{"compound": "In6AsSb5", "space_group": "P3m1", "system": "+3% biaxial strain in the (0001) plane", "method": "DFT (PBEsol)", "volume per atom [Å³ per atom]": 35}
{"compound": "marcasite-type FeP2", "space_group": "Pnnm", "method": "DFT (PBE)", "volume per atom [Å³ per atom]": 13}
{"compound": "Nb4P2O", "space_group": "P-6m2", "system": "P = 8 GPa", "method": "optB88-vdW", "mean density of states in a window of roughly ±0.2 eV centred on EF [states/eV per atom]": 0.475}
{"compound": "Fe2Pb", "space_group": "P6_3/mmc", "system": "at the lattice parameters of Fe2Ge", "method": "DFT (PBEsol)", "mean nearest-neighbour distance [Å]": 2.379, "average of the 11 shortest interatomic distances from the Pb site [Å]": 2.526}